Calculated properties

| compound | symmetry | theory | anisotropic Eliashberg T_c (r2SCAN) [K] |
|---|---|---|---|
| BaAgIn4 | Cmcm | anisotropic Eliashberg theory in r²SCAN | 1.0 |
| V3WAl2C2 | P3m1 | anisotropic Eliashberg theory in r²SCAN | 0.0 |
| Zr6N2H | Pnnm | anisotropic Eliashberg theory in r²SCAN | 2.2 |
| Ho3IrB7 | Cmcm | anisotropic Eliashberg theory in r²SCAN | 0.0 |
| Lu3P2Se | P-3m1 | anisotropic Eliashberg theory in r²SCAN | 0.0 |
| Hf4GaC2 | Cmcm | anisotropic Eliashberg theory in r²SCAN | 0.3 |
| ScTi2N2 | Immm | anisotropic Eliashberg theory in r²SCAN | 5.1 |
| TiP-type HfP | - | anisotropic Eliashberg theory in r²SCAN | 0.0 |
| BaPd5Ge3 | Cmcm | anisotropic Eliashberg theory in r²SCAN | 0.3 |
| NbPt6Ga | P4/mmm | anisotropic Eliashberg theory in r²SCAN | 0.0 |
| Pd5InP | P4/mmm | anisotropic Eliashberg theory in r²SCAN | 0.0 |
| Hf2SnC MAX phase | P63/mmc | anisotropic Eliashberg theory in r²SCAN | 0.7 |
| MgPd5 | R32 | anisotropic Eliashberg theory in r²SCAN | 0.1 |
| Zr3Rh3Al | Cmcm | anisotropic Eliashberg theory in r²SCAN | 2.5 |
| HfZrO | Pmn21 | anisotropic Eliashberg theory in r²SCAN | 0.0 |
| Ta2NbC3 | Immm | anisotropic Eliashberg theory in r²SCAN | 10.9 |
| Au2HgIn2Sn | P-4m2 | anisotropic Eliashberg theory in r²SCAN | 0.4 |
| ZrNb2C3 | P-3m1 | anisotropic Eliashberg theory in r²SCAN | 8.4 |
| ScZr2N3 | Immm | anisotropic Eliashberg theory in r²SCAN | 3.4 |
| BaCu | P63/mmc | anisotropic Eliashberg theory in r²SCAN | 0.0 |
| hexagonal C40 TiSi2 | - | anisotropic Eliashberg theory in r²SCAN | 0.1 |
| Sr3Sn5 | Cmcm | anisotropic Eliashberg theory in r²SCAN | 1.1 |
| Zr4BN2 | C2/m | anisotropic Eliashberg theory in r²SCAN | 1.0 |
| Pr2Cu2Ge3 | Cmcm | anisotropic Eliashberg theory in r²SCAN | 0.0 |
| Ti2GaGe3 | Amm2 | anisotropic Eliashberg theory in r²SCAN | 0.0 |
| rock-salt ZrC | Fm-3m | anisotropic Eliashberg theory in r²SCAN | 0.0 |
| Ba3Ga2Al3 | P63/mmc | anisotropic Eliashberg theory in r²SCAN | 1.9 |
| Ba2N | R-3m | anisotropic Eliashberg theory in r²SCAN | 0.4 |
| YCu2Ge2 | I4/mmm | anisotropic Eliashberg theory in r²SCAN | 0.0 |
| LaRuSi | P4/nmm | anisotropic Eliashberg theory in r²SCAN | 1.0 |
| BaTh3As4 | P63/mmc | anisotropic Eliashberg theory in r²SCAN | 0.0 |
| CaHfPt2 | Fm-3m | anisotropic Eliashberg theory in r²SCAN | 1.5 |